{"formula": "diffusion of the Ni vacancy along the (110) twin boundary in MnP-type NiSi", "xc": "r2SCAN", "remark": "not checked against measurements", "point-defect segregation energy from bulk NiSi (negative if exothermic) [eV]": -0.44}